First-principles data

Crystal; Space group; Case; Theory; Remark; Heat of formation [eV/atom]
rhombohedral ordered Zr₀.₇₅Ti₀.₂₅Se₂; R3̄m; freestanding sheet, 1-layer slab; rev-vdW-DF2; doubtful: it includes the strain energy of another functional's geometry; -1.21
monoclinic Mg₂Cd₄S₄TeSe; Cm; -; LDA; doubtful: it includes the strain energy of another functional's geometry; -0.85
orthorhombic Bi₂InSbTe₆; Imm2; -; MACE-MPA-0 (machine-learned potential); -; -0.12
monoclinic NaScP₂O₇; C2; -; MACE-MPA-0 (machine-learned potential); -; -2.78
monoclinic PdPt₂Ge₄; P2/m; -; MACE-MPA-0 (machine-learned potential); -; -0.36
AgCu2PS4; Pmn21; -; PBEsol; -; -0.29
Sc3PdAl3Si2; P-62m; -; PBEsol; -; -0.84
In8Al2AsPSb8; C222; -; r2SCAN; -; -0.25
orthorhombic ordered Cs₁.₅Rb₀.₅PdH₂; Amm2; -; MACE-MPA-0 (machine-learned potential); -; -0.26
tetragonal PbSnSe₂; P4/nmm; -; PET-MAD-S 1.6 (machine-learned potential); -; -0.55
trigonal CsCaSbCl₆; P312; -; MACE-MPA-0 (machine-learned potential); -; -1.81
orthorhombic ordered Sc₀.₅In₀.₅N; Pmc2₁; -; LAK; doubtful: it includes the strain energy of another functional's geometry; -1.01
Co4CuSe8; F-43m; -; PBEsol; -; -0.34
MgSnPb3Se5; Cm; -; r2SCAN+rVV10; doubtful: it includes the strain energy of another functional's geometry; -0.77
monoclinic La₆BiSe₅; C2/m; -; PBEsol; -; -1.85
tetragonal MnRh₅In₄; P4/mmm; -; PBEsol; -; -0.36
orthorhombic WSnS₃Te; Imm2; -; r2SCAN+rVV10; doubtful: it includes the strain energy of another functional's geometry; -0.45
monoclinic Ta₃NbV; C2/m; -; HSE06; doubtful: it includes the strain energy of another functional's geometry; 0.04
orthorhombic ordered Sn₀.₅Ge₀.₅N; Ima2; -; LDA; doubtful: it includes the strain energy of another functional's geometry; -0.16
HfSeHBr; R3m; -; BEEF-vdW; doubtful: it includes the strain energy of another functional's geometry; -1.11
triclinic Hf₂Nb₂TaTi₃C₈; P1; -; HSE06; doubtful: it includes the strain energy of another functional's geometry; -0.93
monoclinic ordered Ge₀.₃₇₅Sn₀.₁₂₅Si₀.₅; Cm; -; OFR2; doubtful: it includes the strain energy of another functional's geometry; 0.04
orthorhombic Ba₆PdAg₅; Cmmm; -; N12; doubtful: it includes the strain energy of another functional's geometry; -0.16
rhombohedral SrZn₂In; R3m; -; PET-OMat-S (machine-learned potential); -; -0.24